First-principles data

When C20H20S2 in P-1 (P = 2 GPa) is calculated with GW (G0W0@HSE06), the computed band gap is 4.47 eV.

We ran r2SCAN on InPS in C2/m and found that its computed band gap is 1.02 eV.

When In3Ga5Sb5As3 in Pmm2 ((100)-plane biaxial strain: +1%) is calculated with HSE06, the computed band gap is 0.15 eV.

When SrMnGe in P4/nmm is calculated with HSE06, the computed band gap is 0.00 eV.

We ran optB88-vdW on SrAu4Sb4 in I4/m and found that its computed band gap is 0.00 eV.

When TiFe2Al in P4/mmm is calculated with HSE06, the computed band gap is 0.00 eV.

When Pt3Te2 in R32 ((11-20)-plane biaxial strain: +1.5%) is calculated with N12-SX, the computed band gap is 0.00 eV.

When Al2PbZrO6 in R3 (R3 order with 50% unlike pairs) is calculated with HSE06, the computed band gap is 3.26 eV.

When C10H14O4Pt in P-1 (P = 1.5 GPa) is calculated with HSE06, the computed band gap is 3.43 eV.

We ran HSE06 on Rb2SBr4 in I4/mmm and found that its computed band gap is 3.13 eV.

When In2B2As3Sb in Fmm2 (P = 1 GPa) is calculated with OFR2, the computed band gap is 0.00 eV.

When Sr9Te2SeC9 in P-62m is calculated with r2SCAN, the computed band gap is 1.37 eV.

When TiNb4C4 in I4/m is calculated with optB86b-vdW, the computed band gap is 0.00 eV.

When carborundum in P-4m2 ((001)-plane biaxial strain: +1%) is calculated with N12, the computed band gap is 0.00 eV. Measurements on unstrained SiC (phase not stated) find a band gap of 2.86 eV (indirect).

When Pt5Ni in Cmmm is calculated with LDA, the computed band gap is 0.00 eV.

When C2H4N2NiSe4 in P21/c is calculated with rVV10, the computed band gap is 0.90 eV.

When BaAl2HfO6 in R-3 is calculated with HSE06, the computed band gap is 5.62 eV.

When C5H10N2O6 in P21 (P = 4 GPa) is calculated with r2SCAN+rVV10, the computed band gap is 5.27 eV.

When ScGa2AlN4 in Pm (+2.25% shear strain between [100] and [010]) is calculated with LDA, the computed band gap is 2.81 eV.

We ran HSE06 on CsErCdTe3 in Cmcm (remark: doubtful) and found that its computed band gap is 2.05 eV.

We ran GW (G0W0@r2SCAN) on C4H12Br4FeP in F-43m and found that its computed band gap is 4.53 eV.

When BaSn in P4/mmm is calculated with LDA, the computed band gap is 0.00 eV.

We ran revM11 on K3TaSeTe3 in R3m (+1% strain along the [0001] axis, no transverse cell relaxation) and found that its computed band gap is 6.28 eV.

We ran HSE06+D3(BJ) on Cu2TeBr6 in R-3 and found that its computed band gap is 2.44 eV.